We ran MACE-MPA-0 (machine-learned potential) on In2PSb [P3m1] (+0.5% biaxial strain in the (11-20) plane) and found that its E_strain is 0.399 meV/atom and its average in-plane stress (tensile positive) is 0.410 GPa.
We ran GGA-PBEsol on InVC₂ [R3m] (biaxial ε_∥ = +1.5%, (112̄0) plane) and found that its E_strain is 4.111 meV/atom and its average in-plane stress (tensile positive) is 3.450 GPa.
When W₃Mo₂ [Fmmm] (-3% (001) biaxial strain, out-of-plane dimension fixed) is calculated with EAM (force field), the E_strain is 66.45 meV/atom and the average in-plane stress (tensile positive) is -24.10 GPa.
When SiO₂ [P6₂22] (uniaxial strain ε = -2% along [112̄0]) is calculated with GGA-PBE, the E_strain is 2.282 meV/atom and the uniaxial stress σ (positive in tension) is -2.443 GPa.
When rhombohedral LaGaO₃ (uniaxial strain ∥ [0001]: +1.5%, transverse dimensions constant) is calculated with GGA-PBE, the E_strain is 2.363 meV/atom and the uniaxial stress σ (positive in tension) is 4.040 GPa.
When K5AgS3 [P-62m] (+3% biaxial strain in the (0001) plane, other dimensions held) is calculated with LDA, the E_strain is 11.37 meV/atom and the average in-plane stress (tensile positive) is 1.871 GPa.
We ran CHGNet 0.3.0 (machine-learned potential) on NaTiNBr [R3m] (biaxial ε_∥ = -1%, (112̄0) plane) and found that its E_strain is 1.071 meV/atom and its average in-plane stress (tensile positive) is -1.091 GPa.
We ran CHGNet 0.3.0 (machine-learned potential) on trigonal Li₂ZrF₆ (+1% (0001) biaxial strain, out-of-plane dimension fixed) and found that its E_strain is 0.869 meV/atom and its average in-plane stress (tensile positive) is 1.127 GPa.
When RbNaHI [P4mm] (-1% uniaxial strain along [001]) is calculated with GGA-PBE, the E_strain is 0.291 meV/atom and the uniaxial stress σ (positive in tension) is -0.244 GPa.
We ran MACE-MPA-0+D3(BJ) (machine-learned potential) on Sr₂HfZrO₆ [I4/m] (biaxial ε_∥ = -1%, (110) plane) and found that its E_strain is 3.279 meV/atom and its average in-plane stress (tensile positive) is -3.842 GPa.
When ZrNbCN [P4mm] (biaxial ε_∥ = -1.5%, (001) plane) is calculated with PET-OMAD-S (machine-learned potential), the E_strain is 10.33 meV/atom and the average in-plane stress (tensile positive) is -9.993 GPa.
We ran MEAM (force field) on AlN [F4̄3m] (uniaxial strain ε = +1% along [001]) and found that its E_strain is 0.359 meV/atom and its uniaxial stress σ (positive in tension) is 1.131 GPa.
When MnP-type PtSi (uniaxial strain ε = -1% along [010]) is calculated with MACE-MPA-0 (machine-learned potential), the E_strain is 0.702 meV/atom and the uniaxial stress σ (positive in tension) is -1.472 GPa.
When HfZr₂N₃ [Cmcm] (biaxial ε_∥ = -2%, (001) plane) is calculated with PET-OMAD-S (machine-learned potential), the E_strain is 19.48 meV/atom and the average in-plane stress (tensile positive) is -13.98 GPa.
When InSc₂AlN₄ [P4̄m2] (uniaxial strain ε = -2.25% along [100]) is calculated with MACE-MPA-0 (machine-learned potential), the E_strain is 3.300 meV/atom and the uniaxial stress σ (positive in tension) is -3.446 GPa.
When Sr₂HfFeO₆ [Fm3̄m] (biaxial ε_∥ = +1.6%, (001) plane) is calculated with GGA-PBEsol (remark: doubtful), the E_strain is 7.113 meV/atom and the average in-plane stress (tensile positive) is 5.977 GPa.
We ran PET-OMat-S (machine-learned potential) on TmNi₂B₂C [I4/mmm] (under +4.5% shear between [001] and [100]) and found that its E_strain is 3.689 meV/atom and its shear stress is 2.571 GPa.
When Hf₂CoPtSi₄ [Pm] (biaxial ε_∥ = +1.5%, (001) plane) is calculated with MACE-MPA-0 (machine-learned potential) (remark: doubtful: it relaxed to a cell whose proportions differ from the given one's by over 8%), the E_strain is 3.687 meV/atom and the average in-plane stress (tensile positive) is 2.434 GPa.
We ran Stillinger-Weber (force field) on Hg₂SSe [P3m1] (biaxial ε_∥ = +1.2%, (0001) plane) and found that its E_strain is 2.397 meV/atom and its average in-plane stress (tensile positive) is 1.174 GPa.
We ran optB88-vdW on WMo₃S₈ [P6̄m2] (biaxial ε_∥ = -1.6%, (0001) plane) (remark: doubtful: it includes the strain energy of another functional's geometry) and found that its E_strain is 1.594 meV/atom.
We ran SevenNet-l3i5 (machine-learned potential) on MgZnO₂ [P3m1] (+3% (0001) biaxial strain, out-of-plane dimension fixed) and found that its E_strain is 18.86 meV/atom and its average in-plane stress (tensile positive) is 7.681 GPa.
When a sheet of CrSBr (-2.4% uniaxial strain in its plane, at right angles to a shortest lattice vector) is calculated with PET-OMat-S (machine-learned potential), the E_strain is 5.479 meV/atom and the σ_2D (uniaxial, tensile positive) is -2.726 N/m.
We ran GFN1-xTB (tight binding) on Pb₄SSeTe₂ [P2/m] (under +3.6% shear between [100] and [010]) and found that its E_strain is 6.864 meV/atom and its shear stress is 2.245 GPa.
When SnGe₄SiN₈ [Pm] (uniaxial strain ε = -2.4% along [100]) is calculated with GGA-PBEsol, the E_strain is 3.603 meV/atom and the uniaxial stress σ (positive in tension) is -3.642 GPa.
When K₂Ag₂SeTe [P4mm] (biaxial ε_∥ = +2%, (001) plane) is calculated with GGA-PBEsol, the E_strain is 2.377 meV/atom and the average in-plane stress (tensile positive) is 0.820 GPa.
We ran PET-OMAD-S (machine-learned potential) on TaNbN₂ [P6̄] (uniaxial strain ∥ [0001]: -4.5%, transverse dimensions constant) and found that its E_strain is 46.40 meV/atom and its uniaxial stress σ (positive in tension) is -30.80 GPa.
We ran spline MEAM (force field) on R8 Si [R3̄] (biaxial ε_∥ = +1%, (0001) plane) (remark: doubtful: this method may have relaxed the cell to another structure than the given one) and found that its E_strain is 2.403 meV/atom and its average in-plane stress (tensile positive) is 2.006 GPa.
We ran GGA-PBEsol on cubic SrNbO₃ (biaxial ε_∥ = -2.4%, (001) plane) (remark: doubtful) and found that its E_strain is 19.95 meV/atom.
We ran GFN1-xTB (tight binding) on VTiCN [R3m] (uniaxial strain ε = -1.5% along [0001]) and found that its E_strain is 1.710 meV/atom and its uniaxial stress σ (positive in tension) is -3.965 GPa.
We ran r2SCAN+D3(BJ) on ZnSn3O4 [I4mm] (-2% uniaxial strain along [001]) and found that its E_strain is 0.830 meV/atom and its uniaxial stress σ (positive in tension) is -0.822 GPa.
We ran PET-OMAD-S (machine-learned potential) on Ti₃Pt₂CuAl₆ [Imm2] (biaxial ε_∥ = +1%, (010) plane) and found that its E_strain is 1.709 meV/atom and its average in-plane stress (tensile positive) is 1.810 GPa.
When BaSrZr₂O₆ [Fm3̄m] (under +2.25% shear between [110] and [001]) is calculated with rigid-ion Morse (force field), the E_strain is 1.788 meV/atom and the shear stress is 1.747 GPa.